Calculated properties

hybrid DFT (HSE06) run on Si DB (N_3 back-bonds) with added F, Si₃N₄ on polar GaN, near-interface, 5.1 Å into the amorphous Si3N4 from interface 2, the N face, (000-1), of GaN against Si3N4 (remark: one site in one model) finished: net spin moment (charge state 0) = 0.00 μB, length of the F atom's shortest bond, to Si (charge state 0) = 1.580 Å, intrinsic atomic orbital (IAO) charge of the F atom (charge state 0) = -0.52 e